DFT results

YNi₂P₂ [P4/nmm, tetragonal]
functional: r²SCAN
permittivity at 633 nm (ε1): 3.7
permittivity at 633 nm (ε2): 17

ScVF₇ [Cmcm, orthorhombic]
functional: r²SCAN+U shifted to the HSE06 gap
refractive index at long wavelengths: 1.59
electronic permittivity: 2.54
refractive index at 589 nm: 1.61
birefringence at long wavelengths: 0.101
birefringence at 589 nm: 0.110
Abbe number: 43

K₂CdPb [Cmcm, orthorhombic]
functional: r²SCAN
shear modulus: 8.3 GPa
Young's modulus: 20.9 GPa
Poisson ratio: 0.25
density: 4.26 g/cm³
hydrostatic bulk modulus: 14.0 GPa
universal anisotropy index: 1.0

Mn₂CuAl [P4mm, tetragonal]
functional: r²SCAN
absorption of a small sphere in water (400 to 700 nm): 16 μm²/μm³
absorption of a small sphere in water (700 to 1350 nm): 5.9 μm²/μm³

Cs2Ag2ThS4 [C2/m]
functional: r²SCAN+rVV10
mean Bader basin volume (Cs): 36.0 Å³
mean Bader basin volume (Ag): 19.4 Å³
mean Bader basin volume (Th): 20.7 Å³
mean Bader basin volume (S): 29.2 Å³

Au₃Sn₂Si [C2/c, monoclinic]
functional: r²SCAN
nearest neighbours (Au–Si): 2.45 Å
nearest neighbours (Au–Sn): 2.78 Å

Mn₄AlGe [Pmc2₁, orthorhombic]
functional: r²SCAN
electrons per atom (filled shells, Mn 3d): 5.7
band centre from the Fermi level (filled shells, Mn 3d): -2.89 eV
electrons per atom (filled shells, Al 3p): 2.7
band centre from the Fermi level (filled shells, Al 3p): -3.55 eV
electrons per atom (filled shells, Ge 4s): 1.5
band centre from the Fermi level (filled shells, Ge 4s): -9.34 eV

TiNiRuZn [Pmmm, orthorhombic]
functional: r²SCAN
interband ε2 (0.5 eV): 38
interband ε2 (0.75 eV): 30
interband ε2 (1 eV): 37
interband ε2 (1.25 eV): 34
interband ε2 (1.5 eV): 34
interband ε2 (2 eV): 37

Cu₃Sn₃S₈ [R3̄m, rhombohedral]
functional: r²SCAN
field gradient Vzz (Sn): 4.85 ×10²¹ V/m²
field gradient's asymmetry (Sn): 0.25

LaRh₂AsP [P4/nmm, tetragonal]
functional: r²SCAN
volume: 17.8 Å³ per atom

Ta₅Nb₅Rh₂ [C2/m, monoclinic]
functional: r²SCAN
nearest neighbours (Nb–Rh): 2.78 Å
nearest neighbours (Ta–Nb): 2.79 Å
nearest neighbours (Ta–Rh): 2.79 Å
nearest neighbours (Nb–Nb): 2.80 Å

Sc₃HfBi₄ [Cmmm, orthorhombic]
functional: r²SCAN+rVV10
band centre from the Fermi level (filled shells, Bi 6p): -3.11 eV

Ti₂IrPdCu₂In₂ [P4̄m2, tetragonal]
functional: r²SCAN
states at Fermi level with spin-orbit coupling: 0.56 per eV per atom

TiCu₂Zn₃ [P4/mmm, tetragonal]
functional: r²SCAN
states at the Fermi level per eV per atom of its element (Ti 3d): 0.82
states at the Fermi level per eV per atom of its element (Cu 3d): 0.069
states at the Fermi level per eV per atom of its element (Zn 3d): 0.009

Sr₂RhIr₂ [Immm, orthorhombic]
functional: r²SCAN
log moment slope with log volume: 2.01
hydrostatic bulk modulus: 92.2 GPa

Ag₁₂Ga₆Sn [R3̄, rhombohedral]
functional: r²SCAN
states at the Fermi level per eV per atom of its element (Ag 4d): 0.054
states at the Fermi level per eV per atom of its element (Ga 4s): 0.10
states at the Fermi level per eV per atom of its element (Ga 4p): 0.38
states at the Fermi level per eV per atom of its element (Sn 5s): 0.11
states at the Fermi level per eV per atom of its element (Sn 5p): 0.49

TiV₂Fe₃ [P4/mmm, tetragonal]
functional: r²SCAN
mean Bader charge (Ti): 1.21 e
mean Bader charge (V): 0.80 e
mean Bader charge (Fe): -0.94 e

La₂NiPd₃Ge₄ [P4̄m2, tetragonal]
functional: r²SCAN
states at the Fermi level per eV per atom of its element (La 5d): 0.77
states at the Fermi level per eV per atom of its element (La 4f): 0.093
states at the Fermi level per eV per atom of its element (Ni 3d): 0.91
states at the Fermi level per eV per atom of its element (Pd 4d): 0.28
states at the Fermi level per eV per atom of its element (Ge 4s): 0.059
states at the Fermi level per eV per atom of its element (Ge 4p): 0.46

SbSe₂ [Cm, monoclinic]
functional: r²SCAN+rVV10
electron mass (normal to the bc plane): 0.17 m_e
electron mass (along b): 0.20 m_e
electron mass (along c): 0.32 m_e

BaCuSiTe₃ [Pc, monoclinic]
functional: r²SCAN+rVV10 shifted to the HSE06 gap
calculated onset above band gap: 0.19 eV
onset of direct absorption at 10 per μm: 2.53 eV
direct absorption at 589 nm: 0.00 per μm
efficiency of an ideal solar cell 0.5 μm thick by direct absorption: 14.8 %

BaLa₂S₄ [Cmcm, orthorhombic]
functional: r²SCAN+rVV10
elastic constant (C44): 24.1 GPa
elastic constant (C55): 18.9 GPa
elastic constant (C66): 36.9 GPa

CrF₃ [Fd3̄m, cubic]
functional: r²SCAN+U
Curie Weiss temperature: -42 K
measured: CrF3 (rhombohedral, R-3c): Curie-Weiss temperature = -125 K

BaCaPt₂Zn₂ [P3̄m1, trigonal]
functional: r²SCAN
colour CIELAB (L*): 78
colour CIELAB (a*): -1
colour CIELAB (b*): 5
colour CIELAB (C*): 5

MgMnP [Pnma, orthorhombic]
functional: r²SCAN
states at the Fermi level per eV per atom of its element (Mn 3d): 0.57
states at the Fermi level per eV per atom of its element (P 3p): 0.11

Zr₂Pd₃Ag [P4mm, tetragonal]
functional: r²SCAN
field gradient Vzz (Ag): -4.22 ×10²¹ V/m²
field gradient's asymmetry (Ag): 0.00

Mn₃Sn₂S₂ [R3̄m, rhombohedral]
functional: r²SCAN
volume: 19.4 Å³ per atom

MgCdSeS [P3m1, trigonal]
functional: r²SCAN+rVV10
calculated band gap: 2.23 eV

NaLi₆BiO₆ [R3̄m, rhombohedral]
functional: r²SCAN + spin-orbit coupling
r2SCAN gap with the coupling: 2.20 eV

Ca₃Hf₂ZrAs₆ [C2/m, monoclinic]
functional: r²SCAN
interband ε2 (0.5 eV): 1.8
interband ε2 (0.75 eV): 0.37
interband ε2 (1 eV): 3.3
interband ε2 (1.25 eV): 20
interband ε2 (1.5 eV): 21
interband ε2 (2 eV): 16

Ca₂La₂CuTi₃O₁₂ [P4/mmm, tetragonal]
functional: r²SCAN+U
electrons per atom (filled shells, Ti 3d): 1.9
band centre from the valence band top (filled shells, Ti 3d): -4.61 eV
electrons per atom (filled shells, O 2p): 5.0
band centre from the valence band top (filled shells, O 2p): -3.56 eV

Ni₂Rh₇Ir₂ [P1̄, triclinic]
functional: r²SCAN
states at Fermi level with spin-orbit coupling: 1.23 per eV per atom
cohesive energy with spin-orbit coupling: 5.33 eV/atom

Cs2SnBr4Cl2 [C2/m]
functional: r²SCAN+rVV10 shifted to the HSE06 gap
refractive index at long wavelengths: 1.85
electronic permittivity: 3.43
refractive index at 589 nm: 1.91
birefringence at long wavelengths: 0.071
birefringence at 589 nm: 0.096
Abbe number: 18